{"compound": "Nb15MoO40F", "space_group": "C2", "method": "r2SCAN with the gap of HSE06, with independent particles", "extinction coefficient κ of the film at a wavelength of 633 nm": 0.00, "film RI at 633 nm": 2.26}
{"compound": "ordered Mg0.4Cd0.2Zn0.4Te", "space_group": "I-4m2", "method": "r2SCAN with the gap of HSE06, with independent particles", "extinction coefficient κ of the film at a wavelength of 633 nm": 0.00, "film RI at 633 nm": 2.73}